First-principles data

AgF (argentous fluoride) (space group P6<sub>3</sub>/mmc); r2SCAN; density: 5.90 g/cm³; cohesive energy: 2.94 eV/atom [measured: AgF (Fm-3m): cohesive energy 571 kJ/mol (heats of formation); AgF (rock salt (B1), Fm-3m): density 7.076 g/cm³]
MgIrSi (space group Pnma); r2SCAN; density: 8.81 g/cm³; energy above competing phases: -72 meV/atom; cohesive energy: 5.26 eV/atom; states at Fermi level: 0.35 per eV per atom
Sn<sub>3</sub>Se<sub>2</sub>S (space group Pnma); r2SCAN+rVV10; density: 5.74 g/cm³; energy above competing phases: 4 meV/atom; cohesive energy: 3.64 eV/atom
Nb<sub>3</sub>Cu<sub>2</sub>Tl<sub>2</sub> (space group P4/nmm); r2SCAN; density: 10.01 g/cm³; energy above competing phases: 135 meV/atom; cohesive energy: 4.34 eV/atom; states at Fermi level: 0.48 per eV per atom